| formula | symmetry | system | method | remark | result |
|---|---|---|---|---|---|
| Ca3In2Si3O12 | Ia-3d | In on Ca's site, in the growth that favours it most | r2SCAN with HSE06 band edges | - | formation energy with Fermi level at valence band top (charge +1) -2.81 eV; formation energy with Fermi level at valence band top (charge 0) 1.58 eV; formation energy with Fermi level at valence band top (charge -1) 5.96 eV |
| Mg2BaGe2 | I4/mmm | dilute As impurity | r2SCAN meta-GGA | it replaces Ge | heat of solution at saturation 0.62 eV; change of volume 4.6 Å³ per solute atom |
| (110)-oriented InCu4Gd surface | F-43m | terminated by half a layer of Cu, with GdCu2In beneath | r2SCAN meta-GGA | - | work function 4.10 eV |
| (11-1)-oriented pseudowollastonite-type SrGeO3 surface | C2/c | O-terminated, with GeO, O and 2 Sr beneath, from the bulk band edges | r2SCAN meta-GGA | - | electron affinity 3.03 eV |